[HSE] 4H-SiC in P6₃mc, N–N complex (N_{C}–N_{C}), ground-state structure at each charge state q (remark: the pair may not be bound; its two charges lie on unlike sites or axes; it may have changed its form; a charge isn't stable at this strain; not checked against measurements): thermodynamic transition level ε(+1/0) relative to the valence band maximum under +2% biaxial strain in the (001) plane = 2.146 eV, thermodynamic transition level (+1/0) relative to the valence band maximum, uniaxial stress along [100] giving +1% strain, energetically preferred orientation = 2.649 eV
[HSE] quartz (SiO₂) in P3₂21, Hf–Hf complex (Hf_{Si}–Hf_{Si}), ground-state structure at each charge state q (remark: the pair may not be bound; the supercell may bias an open shell's anisotropy; it may have changed its form; not checked against measurements): thermodynamic transition level ε(0/-1) relative to the valence band maximum under +2% biaxial strain in the (001) plane = 6.967 eV